Compound & Symmetry & Functional & Re ε$_r$ at 633 nm wavelength & Imaginary part of the dielectric function at 633 nm \\
\hline
NbS$_2$ & R$\bar{3}$m & r2SCAN+rVV10 & -0.49 & 5.0 \\
Au$_2$InAl$_2$ & P6$_3$/mmc & DFT-r2SCAN & -4.6 & 14 \\